r2SCAN on r2SCAN+rVV10 geometries gives a surface Mo atom (bonded to H and 10 Mo; level with the adsorbate-free surface's top heavy atom; one of 4 alike) beside reacted SiH2I2 (split into Si (on Mo), 2 × H (on Mo) and 2 × I (on Mo)) on adsorbate-free Mo(110) (areal coverage of 0.89 per square nanometer) (remark: other products may be lower) an atoms-in-molecules (AIM) charge on Mo in the ground state of 0.14 e, a final-state partial charge on Mo from Bader analysis, including the charge of the core hole of -0.30 e and a CLS_max − CLS_min for Mo 3d5/2 over like atoms (initial state) of 0.07 eV.